Calculated properties

Calculations on the reaction O-H* + Ru(tmm)(CO)3 → O-Ru(CO)3(tmm·H)* (Ru(tmm)(CO)3 = tricarbonyl(trimethylenemethane)ruthenium) at a full inhibitor layer of pivalic acid (bound by tBuCOOH + OH* → C5H9O2* + H2O; 2.8 per nm²) on amorphous SiO2 with 4.1 OH per nm² (1.45 nm² cell, gas at 10 Pa) with transition-state theory on optB88-vdW//r²SCAN+rVV10 (remark: not checked against measurements; one patch of a glass that a learned potential made; the product can fall back, so it assumes a further step that takes 1 s; the slab has a lower form; with estimated vibrations) yield a log10(r_net / s⁻¹) per site at 150 °C, competing reactions neglected of -17.7, a log10(r_net / s⁻¹) per site at 250 °C, competing reactions neglected of -16.6 and a log10(r_net / s⁻¹) per site at 350 °C, competing reactions neglected of -16.2.
With transition-state theory on r²SCAN+rVV10, we obtain for the reaction Mo(CO)6 → Mo(CO)5* + CO at a full inhibitor layer of trichloro(propyl)silane (bound by Si(nPr)Cl3 + H* → SiC3H7Cl2* + HCl; 2.6 per nm²) on amorphous Si3N4 with 4.3×10¹⁴ cm⁻² NH2 and 4.3×10¹⁴ cm⁻² NH (cell footprint 1.16 nm², gas pressure set to 10 Pa) (remark: not checked against measurements; its edge-sharing tetrahedra may be unusually reactive; one patch of a glass that a learned potential made; the slab has a lower form; with estimated vibrations) a log10(r_net / s⁻¹) per site at 150 °C, competing reactions neglected of -22.3, a log10(r_net / s⁻¹) per site at 250 °C, competing reactions neglected of -18.1 and a log10(r_net / s⁻¹) per site at 350 °C, competing reactions neglected of -15.2.